{"formula": "hexagonal Ca2AgPCl2", "sg": "#194", "xc": "HSE06", "calculated direct gap Eg^dir [eV]": 1.70}
{"formula": "orthorhombic Cs3AsO4 (cesium arsenate)", "sg": "#44", "xc": "r2SCAN", "calculated direct gap Eg^dir [eV]": 4.10}
{"formula": "orthorhombic ordered Ge0.5Si0.5", "sg": "#51", "xc": "HSE06", "calculated direct gap Eg^dir [eV]": 0.98}
{"formula": "monoclinic Na2ZnSiTe4", "sg": "#5", "xc": "HSE06", "calculated direct gap Eg^dir [eV]": 2.49}
{"formula": "PbGeO3", "sg": "Pm-3m", "xc": "HSE06", "calculated direct gap Eg^dir [eV]": 3.10, "mass per unit volume [g/cm^3]": 9.67, "energy relative to competing phases [meV atom⁻¹]": 224, "experiment": "PbGeO3 (phase not stated): density = 6.54 g/cm³ (single crystal)"}
{"formula": "rhombohedral Ba2CdWO6", "sg": "#146", "xc": "HSE06", "calculated direct gap Eg^dir [eV]": 4.31, "mass per unit volume [g/cm^3]": 6.90, "energy relative to competing phases [meV atom⁻¹]": 135}
{"formula": "orthorhombic CsRb3AuSb", "sg": "#63", "xc": "HSE06", "calculated direct gap Eg^dir [eV]": 0.85}
{"formula": "tetragonal CaO2 (calcium peroxide)", "sg": "#139", "xc": "HSE06", "calculated direct gap Eg^dir [eV]": 5.03, "mass per unit volume [g/cm^3]": 3.26, "energy relative to competing phases [meV atom⁻¹]": 110, "experiment": "density = 3.23 g/cm³"}
{"formula": "orthorhombic CeP2O7", "sg": "#29", "xc": "HSE06", "calculated direct gap Eg^dir [eV]": 3.34}
{"formula": "Sr2SiSeS3", "sg": "P21", "xc": "HSE06", "calculated direct gap Eg^dir [eV]": 4.16}
{"formula": "orthorhombic TaO2Br (tantalum dioxybromide)", "sg": "#63", "xc": "HSE06", "calculated direct gap Eg^dir [eV]": 2.85}
{"formula": "rhombohedral MgCN2 (magnesium cyanamide)", "sg": "#166", "xc": "HSE06", "calculated direct gap Eg^dir [eV]": 5.87, "mass per unit volume [g/cm^3]": 2.45, "energy relative to competing phases [meV atom⁻¹]": -267}